## 4H-SiC, Rh_Si defect, 4H polytype, charge -2, spin 3/2, on the hexagonal site of Si, about C3v symmetry, nucleus: Si with 4 C at 1.83 to 1.90 Å, 3.08 Å from the atom with the most spin, mean of 3 alike
HSE06 results
remark: the isotropic part lacks core polarization
smallest-magnitude principal value of the ²⁹Si hyperfine tensor: -2.96 MHz
²⁹Si principal hyperfine coupling constant (intermediate in magnitude): -3.40 MHz
silicon-29 hyperfine interaction along the principal axis of strongest coupling: -3.57 MHz